PBEsol predicts that Nb₆NiGa in No. 200 has a V/N of 16.3 A^3/atom.
r2SCAN+rVV10 predicts that ordered In₀.₆₂₅Ga₀.₃₇₅P in No. 12 (remark: doubtful) has an electronic DOS in a window of about ±0.4 eV centered on the Fermi energy of 0.420 states/eV per atom.
r²SCAN gives Ru₃Cu in No. 25 a formation enthalpy of 0.23 eV atom⁻¹.
r²SCAN gives Y2CrAlO6 in P4/mmm (remark: not the ground state) an electron effective mass of 0.50 m_e.
LDA (VWN) predicts that Ta₃Os in No. 223 has an electronic DOS in a window of about ±0.2 eV centered on the Fermi energy of 0.597 states/eV per atom.
MACE-MPA-0 (machine-learned potential) gives Fe₆PtPdIr₂ in No. 99 (remark: not the ground state; without LO-TO splitting) a highest optical phonon frequency at Γ of 248 1/cm.
PBEsol predicts that Mg₂AgAlSe₄ in No. 121 has an electron effective mass of 0.16 m_e.
HSE06 gives Mg₂PdAl in No. 123 (-3.6% uniaxial strain along [100]) a theoretical E_gap of 0.00 eV.
MS-B86bl gives ZrVS₃Se in No. 6 a net magnetic moment μ of 0.17 Bohr magnetons per atom.
vdW-DF-cx predicts that MgIn₅O₈ in No. 216 has an electronic DOS in a window of about ±0.4 eV centered on the Fermi energy of 0.078 states/eV per atom.
HSE06 gives NaCl-type scandium bismuthide (remark: doubtful: it includes the strain energy of another functional's geometry) a formation enthalpy of -0.86 eV atom⁻¹.
r2SCAN+rVV10 gives Ba₂MnSeO₆ in No. 123 (on the lattice of Ba2MnTeO6) a net magnetic moment μ of 0.35 Bohr magnetons per atom.
PET-OMAD-S+D3(BJ) (machine-learned potential) gives BeO in P42/mnm (+1% biaxial strain in the (001) plane) a ΔE vs. the undeformed cell of 1.722 meV per atom and a mean biaxial stress (tension positive) of 3.931 GPa.
SevenNet-l3i5 (machine-learned potential) gives Ga3Al2N3Sb2 in Cm (remark: without LO-TO splitting) a highest optical phonon frequency at Γ of 651 1/cm.
MACE-MPA-0 (machine-learned potential) predicts that CaNiF₆ in No. 148 (+1.2% biaxial strain in the (11-20) plane) has a V/N of 15.1 A^3/atom.
PBEsol predicts that BaPdBiO₆ in No. 149 has a formation enthalpy of -1.19 eV atom⁻¹.